First-principles data

When Hf3Zr3CoSb2 in P-62m is calculated with MACE-MPA-0 (machine-learned potential), the elastic constant C44 is 84.78 GPa and the Poisson's ratio (Hill average) is 0.288.
We ran mBJ on a neutral Zn vacancy in Mg3ZnO4 in P-43m (32-atom cell) and found that its net spin moment of the cell is 2 μB and its largest spin moment on one atom is 0.439 μB.
When the (110) face of CaMgY2 in P4/mmm (5.3 Å thick) is calculated with hybrid DFT (HSE06), the work function is 3.07 eV.
We ran DFT (PBEsol) on ordered Mg0.4Cd0.6S0.2Te0.8 in Cm and found that its volume is 31.5 Å³ per atom.
When a neutral vacancy on the phosphorus sublattice (V_P) in NaAlPH in P63mc (72 atoms per supercell) is calculated with DFT (LDA) (remark: doubtful), the net spin moment of the cell is 0.500 μB and the largest spin moment on one atom is 0.113 μB.
We ran hybrid DFT (HSE06) on tin substituting for indium (Sn_In) in NiCu2In in P4/mmm (1/8 substitution) and found that its density of states within about 0.4 eV of the Fermi level is 0.345 states/eV per atom.
We ran DFT (r2SCAN) on the (110) face of VW8 in I4/mmm (13.3 Å thick) and found that its work function is 4.83 eV.
We ran TM on rhodium substituting for zirconium (Rh_Zr) in monoclinic zirconium oxide (1/8 substitution) (remark: doubtful: it includes the strain energy of another functional's geometry) and found that its substitution energy is 9.59 eV.
When zinc substituting for indium (Zn_In) in AgInSe2 (silver indium diselenide) in R-3m (1/7 substitution) is calculated with DFT (r2SCAN), the density of states within about 0.4 eV of the Fermi level is 0.357 states/eV per atom.
When layered perovskite Sr2RuO4 in I4/mmm is calculated with DFT (LDA), the density of states within about 0.4 eV of the Fermi level is 0.471 states/eV per atom.
When manganese substituting for germanium (Mn_Ge) (site 5 of 7) in Ge7C in Imm2 (1/28 substitution) is calculated with DFT (LDA), the net spin moment of the cell is 3.025 μB and the largest spin moment on one atom is 3.486 μB.
We ran r²SCAN+D3(BJ) on a sheet of TaTe4I in P-1 (2 layers) and found that its cleavage energy is 0.33 J/m².
When a neutral Sn-on-Zr antisite in Hf2Zr2SnS10 in P-1 (30-atom cell, from the pure elements) is calculated with PET-MAD-S 1.6+D3(BJ) (machine-learned potential), the formation energy is 4.02 eV.
When Al2B4PAs5 in Cm is calculated with DFT (LDA), the calculated widest gap near the Fermi level is 0.475 eV and the calculated gap between filled and empty levels is 0.475 eV.
When the (10-10) face of CaLa2Te3 in P-3m1 (7.8 Å thick) is calculated with DFT (PBEsol), the calculated band gap is 0.00 eV.
We ran PET-OMAD-S (machine-learned potential) on the (100) surface of SrPtAl2Si in I4mm (8.4 Å film) and found that its surface energy is 1.13 J/m².